| formula | symmetry | method | bulk elastic modulus [GPa] |
|---|---|---|---|
| Ti3Ru3GeSi2 | P-62m | GGA-PBEsol | 211 |
| tetragonal Ta4RuFe3 | P4/mmm | GGA-PBEsol | 245 |